Cu2 Ge2 Mg1 Sr1 (space group P$\bar{3}$m1) by r2SCAN -> plasma frequency 4.70 eV, rms Fermi velocity 6.38 ×10⁵ m/s, resistivity times mean free path 14.8 ×10⁻¹⁶ Ω m², lowest plasma frequency 4.02 eV, highest plasma frequency 5.00 eV, resistivity times mean free path along best axis 13.4 ×10⁻¹⁶ Ω m²